{"compound": "SrMgAu2Sn2", "space_group": "P-3m1", "method": "rev-vdW-DF2", "density of states N(E) averaged over approximately E_F ± 0.2 eV [states/eV per atom]": 0.357}
{"compound": "rhombohedral FeLaO3", "experimental value": "FeLaO3 (Pnma): ordered moment = 4.6 μB (for Fe)", "method": "PBEsol", "density of states N(E) averaged over approximately E_F ± 0.2 eV [states/eV per atom]": 0.535, "spin polarization near the Fermi level [%]": -62.49, "largest atomic spin magnetic moment [Bohr magnetons]": 2.402}
{"compound": "La2Ru4ZnGe3 (lanthanum ruthenium zinc germanide)", "space_group": "P-4m2", "method": "HSE06", "density of states N(E) averaged over approximately E_F ± 0.2 eV [states/eV per atom]": 0.296}
{"compound": "AlNb2W3", "space_group": "P4/mmm", "method": "PBEsol+SOC", "density of states N(E) averaged over approximately E_F ± 0.2 eV [states/eV per atom]": 0.691}
{"compound": "Nb-Cu-Ga compound Nb4CuGa", "space_group": "I422", "method": "LDA", "density of states N(E) averaged over approximately E_F ± 0.2 eV [states/eV per atom]": 0.840}
{"compound": "TiHf2NbC2 (titanium hafnium niobium carbide)", "space_group": "Pm", "method": "HSE06", "density of states N(E) averaged over approximately E_F ± 0.2 eV [states/eV per atom]": 0.447}
{"compound": "ordered Ta0.5Nb0.5N", "space_group": "Pmc21", "method": "optB88-vdW", "density of states N(E) averaged over approximately E_F ± 0.2 eV [states/eV per atom]": 0.289}
{"compound": "V-Pt-Zn compound V4PtZn", "space_group": "P4/mmm", "method": "HSE06", "density of states N(E) averaged over approximately E_F ± 0.2 eV [states/eV per atom]": 0.630, "second-order elastic constant C11 [GPa]": 448.8, "second-order elastic constant C12 [GPa]": 73.50, "second-order elastic constant C13 [GPa]": 109.4, "second-order elastic constant C33 [GPa]": 325.6, "second-order elastic constant C44 [GPa]": 68.03}
{"compound": "CaCu5-type Pt5Sr", "system": "-1.2% (10-10) biaxial strain", "method": "LDA", "density of states N(E) averaged over approximately E_F ± 0.2 eV [states/eV per atom]": 0.611}
{"compound": "3R-TaS2", "system": "-3% [0001] uniaxial strain", "method": "LDA", "density of states N(E) averaged over approximately E_F ± 0.2 eV [states/eV per atom]": 0.759, "average v_F [10⁵ m/s]": 2.916, "energy relative to the unstrained structure [meV/atom]": 3.409, "axial stress under uniaxial loading (tensile positive) [GPa]": -2.086}
{"compound": "NbCoGe", "space_group": "P4/nmm", "method": "r2SCAN+rVV10", "density of states N(E) averaged over approximately E_F ± 0.2 eV [states/eV per atom]": 0.394}
{"compound": "Heusler alloy Ru2TiGe", "system": "shear strain of +1.8% between the [110] and [001] directions", "method": "r2SCAN", "density of states N(E) averaged over approximately E_F ± 0.2 eV [states/eV per atom]": 0.025, "energy relative to the unstrained structure [meV/atom]": 1.733, "shear stress component [GPa]": 2.246}
{"compound": "La-Sc-Cu compound LaScCu2", "space_group": "P4/mmm", "system": "with the lattice vectors of LaScZn2", "method": "r2SCAN", "density of states N(E) averaged over approximately E_F ± 0.2 eV [states/eV per atom]": 0.864, "average v_F [10⁵ m/s]": 3.872, "free-carrier plasma energy averaged over all directions [eV]": 4.521, "ab-plane unscreened plasma frequency [eV]": 4.850, "Drude plasma frequency for light polarized along c [eV]": 3.778, "direction-averaged ρλ [10⁻¹⁶ Ω m²]": 11.57}
{"compound": "La-Ir-Ni compound La2Ir2Ni", "space_group": "Immm", "method": "PBEsol", "density of states N(E) averaged over approximately E_F ± 0.2 eV [states/eV per atom]": 0.511, "VRH shear modulus G [GPa]": 26.59, "polycrystalline Young's modulus (Hill) [GPa]": 74.47, "VRH Poisson's ratio": 0.400, "polycrystalline longitudinal sound velocity [km/s]": 3.687, "polycrystalline transverse sound velocity [km/s]": 1.503}
{"compound": "TaZr2TiN4 (tantalum zirconium titanium nitride)", "space_group": "Pmm2", "system": "with the lattice vectors of HfZr2TiN4", "method": "rev-vdW-DF2", "density of states N(E) averaged over approximately E_F ± 0.2 eV [states/eV per atom]": 0.400}
{"compound": "Mg-Ga compound MgGa3", "space_group": "Pm-3m", "method": "vdW-DF3-opt2", "density of states N(E) averaged over approximately E_F ± 0.2 eV [states/eV per atom]": 0.362, "average v_F [10⁵ m/s]": 12.18}